First-principles data

binary-encounter-Bethe (BEB) theory on Hartree-Fock orbitals with an ωB97M-V threshold gives gaseous GaH2(NEt2) (name: (diethylamido)dihydridogallium) (remark: not checked against measurements) an electron-impact ionization rate coefficient (Maxwellian electrons, kT = 2 eV) of 4.9e-16 m³/s, an electron-impact ionization rate coefficient (Maxwellian electrons, kT = 3 eV) of 3.5e-15 m³/s, an electron-impact ionization rate coefficient (Maxwellian electrons, kT = 5 eV) of 2.2e-14 m³/s and an electron-impact ionization rate coefficient (Maxwellian electrons, kT = 10 eV) of 1.1e-13 m³/s.
binary-encounter-Bethe (BEB) theory on Hartree-Fock orbitals with an ωB97M-V threshold gives gaseous GaCl2(OSiH3) (name: dichloro(siloxo)gallium) (remark: not checked against measurements) an electron-impact ionization rate coefficient (Maxwellian electrons, kT = 2 eV) of 1.9e-16 m³/s, an electron-impact ionization rate coefficient (Maxwellian electrons, kT = 3 eV) of 2e-15 m³/s, an electron-impact ionization rate coefficient (Maxwellian electrons, kT = 5 eV) of 1.5e-14 m³/s and an electron-impact ionization rate coefficient (Maxwellian electrons, kT = 10 eV) of 8.9e-14 m³/s.
binary-encounter-Bethe (BEB) theory on Hartree-Fock orbitals with an ωB97M-V threshold gives gaseous BFI2 (name: fluorodiiodoborane) (remark: not checked against measurements) an electron-impact ionization rate coefficient (Maxwellian electrons, kT = 2 eV) of 4.9e-16 m³/s, an electron-impact ionization rate coefficient (Maxwellian electrons, kT = 3 eV) of 3.8e-15 m³/s, an electron-impact ionization rate coefficient (Maxwellian electrons, kT = 5 eV) of 2.2e-14 m³/s and an electron-impact ionization rate coefficient (Maxwellian electrons, kT = 10 eV) of 1e-13 m³/s.
binary-encounter-Bethe (BEB) theory on Hartree-Fock orbitals with an ωB97M-V threshold gives gaseous NbF2Cl2 (name: dichlorodifluoroniobium) (remark: not checked against measurements; Hartree-Fock's electronic state may differ from DFT's) an electron-impact ionization rate coefficient (Maxwellian electrons, kT = 2 eV) of 1.8e-16 m³/s, an electron-impact ionization rate coefficient (Maxwellian electrons, kT = 3 eV) of 1.5e-15 m³/s, an electron-impact ionization rate coefficient (Maxwellian electrons, kT = 5 eV) of 1.1e-14 m³/s and an electron-impact ionization rate coefficient (Maxwellian electrons, kT = 10 eV) of 6.6e-14 m³/s.
binary-encounter-Bethe (BEB) theory on Hartree-Fock orbitals with an ωB97M-V threshold predicts that gaseous Ca(allyl) (name: (allyl)calcium) (remark: not checked against measurements) has an electron-impact ionization rate coefficient (Maxwellian electrons, kT = 2 eV) of 5.1e-15 m³/s, an electron-impact ionization rate coefficient (Maxwellian electrons, kT = 3 eV) of 1.7e-14 m³/s, an electron-impact ionization rate coefficient (Maxwellian electrons, kT = 5 eV) of 5.1e-14 m³/s and an electron-impact ionization rate coefficient (Maxwellian electrons, kT = 10 eV) of 1.5e-13 m³/s.
binary-encounter-Bethe (BEB) theory on Hartree-Fock orbitals with an ωB97M-V threshold predicts that gaseous NiCl2(C2H4) (name: dichloro(ethylene)nickel) (remark: not checked against measurements; Hartree-Fock's electronic state may differ from DFT's) has an electron-impact ionization rate coefficient (Maxwellian electrons, kT = 2 eV) of 2.3e-16 m³/s, an electron-impact ionization rate coefficient (Maxwellian electrons, kT = 3 eV) of 2.3e-15 m³/s, an electron-impact ionization rate coefficient (Maxwellian electrons, kT = 5 eV) of 1.6e-14 m³/s and an electron-impact ionization rate coefficient (Maxwellian electrons, kT = 10 eV) of 9e-14 m³/s.
binary-encounter-Bethe (BEB) theory on Hartree-Fock orbitals with an ωB97M-V threshold predicts that gaseous GeH3(SMe) (name: (methanethiolato)germane) (remark: not checked against measurements) has an electron-impact ionization rate coefficient (Maxwellian electrons, kT = 2 eV) of 4.2e-16 m³/s, an electron-impact ionization rate coefficient (Maxwellian electrons, kT = 3 eV) of 3.1e-15 m³/s, an electron-impact ionization rate coefficient (Maxwellian electrons, kT = 5 eV) of 1.8e-14 m³/s and an electron-impact ionization rate coefficient (Maxwellian electrons, kT = 10 eV) of 8.7e-14 m³/s.
binary-encounter-Bethe (BEB) theory on Hartree-Fock orbitals with an ωB97M-V threshold gives gaseous SiClBr (name: bromochlorosilylene) (remark: not checked against measurements) an electron-impact ionization rate coefficient (Maxwellian electrons, kT = 2 eV) of 3.1e-16 m³/s, an electron-impact ionization rate coefficient (Maxwellian electrons, kT = 3 eV) of 2.6e-15 m³/s, an electron-impact ionization rate coefficient (Maxwellian electrons, kT = 5 eV) of 1.6e-14 m³/s and an electron-impact ionization rate coefficient (Maxwellian electrons, kT = 10 eV) of 8e-14 m³/s.